- Zn at the Σ11 (113)[1-10] symmetric tilt grain boundary in fcc Al, most stable interstitial site, one solute atom per 0.93 nm²: r2SCAN (remark: this method missed its lab check) segregation energy from a substitutional site in bulk Al (negative if bound) 1.07 eV